{"formula": "otherwise clean (110)-oriented AlAs surface", "case": "reaction C2H5* + H* → C2H6(g) (recombinative desorption) at two bonded surface atoms (Al-C2H5 and As-H), 1.36 nm² surface cell", "xc": "r2SCAN+rVV10", "Bader charge on the reacting As atom in the transition state [e]": -1.44, "Bader charge on the reacting Al atom in the transition state [e]": 2.14, "Bader charge on the reacting H atom in the transition state [e]": -0.15, "Bader charge on the reacting C atom in the transition state [e]": -0.57}